LiAg4Cd7In4Se15I (P1)
functional: HSEsol
atomic volume: 28 A^3/atom

Y2BeC2 (I4/mmm)
functional: r²SCAN+rVV10
B0: 112 GPa

La2MoO6(112) slab (I41/acd)
functional: DFT-r2SCAN
surface energy: 0.7 J/m²

Tl2Ce2O7 (Fd-3m)
functional: DFT-HSE06
calculated minimum vertical gap between the valence and conduction bands: 2.42 eV

Sr2ZrGeO6 (R-3), point defect Cu(i)
functional: r²SCAN, against HSE06's band edges
donor level below the CBM: 1.30 eV
acceptor level above the VBM: 4.76 eV
deepest defect level measured from the nearest band edge: 2.24 eV

Mg8TcCd8Sn15As32 (P-4)
functional: r²SCAN+rVV10
atomic volume: 27 A^3/atom

ZnIn2GeN4 (Pc)
functional: DFT-r2SCAN
atomic volume: 13 A^3/atom

Mg3WO6 (R-3)
functional: DD-RSH-CAM with spin-orbit coupling
calculated DD-RSH-CAM minimum direct gap minus fundamental gap: 0.12 eV

AgBeGaTe3 (Cc)
functional: DFT-HSE06
calculated minimum vertical gap between the valence and conduction bands: 2.18 eV
calculated energy gap including spin-orbit interaction: 1.53 eV

ScZrCu2As3 (R3m)
functional: DFT-r2SCAN
heat of formation: -0.9 eV atom⁻¹

Sr2SnTe4 (Ama2)
functional: r²SCAN+rVV10
shear modulus G: 13 GPa
Young's modulus (Y): 32 GPa

LaIrO3 (Pnma), (130) surface
functional: DFT-r2SCAN
remark: may be polar
surface energy: 1.6 J/m²

CaZrTeO6 (P312)
functional: DFT-r2SCAN
theoretical density: 4.78 g cm⁻³
E_hull (compound itself excluded from the hull): 43 meV atom⁻¹
cohesion energy: 5.52 eV atom⁻¹

ZnS (zinc sulfide) (P42/mnm)
functional: DFT-r2SCAN
total magnetic moment per atom: 0.0 Bohr magnetons per atom

Rh2Ge3Te3(10-11) slab (R-3)
functional: DFT-r2SCAN
electron work function: 4.7 eV

Sr3FeGaO6(100) slab (Cmmm)
functional: r²SCAN+U
E_vac − E_VBM: 4.2 eV

Ba5LaZn2Ta4O18 (P3), point defect V(O)^0, in the oxygen-rich limit
functional: DFT-r2SCAN
E_form: 5.4 eV

Sc2InN(0001) slab (P63/mmc)
functional: DFT-PBEsol
surface energy: 1.6 J/m²

Ba16TiOsW6O40 (Cm)
functional: DFT-HSE06
atomic volume: 15 A^3/atom

SrCaSn2O6 (Pmc21)
functional: r²SCAN+rVV10
total magnetic moment per atom: 0.0 Bohr magnetons per atom

Ag3Sn2Si3P6 (I-43m)
functional: DFT-HSE06
calculated minimum vertical gap between the valence and conduction bands: 0.51 eV

Ti2Au2C (P-3m1)
functional: DFT-r2SCAN
total magnetic moment per atom: 0.0 Bohr magnetons per atom

LiZnTaO4 (Imma), point defect V(O)^0, in the oxygen-rich limit
functional: DFT-r2SCAN
E_form: 5.4 eV

Li10Ba5Ge4SiO20 (I-4)
functional: DFT-HSE06
calculated VBM–CBM gap: 5.7 eV